DFT results

ordered Ga$_{0.5}$Al$_{0.5}$As (#156), (11-20) facet, 10.0 Å film by DFT (PBEsol) → mean nearest-neighbour distance 2.441 Å, film thickness measured between the outermost atomic centers 8.435 Å, shortest interatomic contact 2.406 Å
As4 Ga10 N5 P1 (#6) by DFT (PBE) → electronic density of states near the Fermi level (within about 0.4 eV) 0.098 states/eV per atom, ΔE$_{mix}$ vs. R3m Ga$_{5}$P$_{3}$As$_{2}$ and R3m Ga$_{5}$N$_{3}$As$_{2}$ 41.90 meV per atom